{"compound": "TaGaAl₂", "space_group": "No. 139", "method": "r²SCAN", "volume [Å³/atom]": 15.6}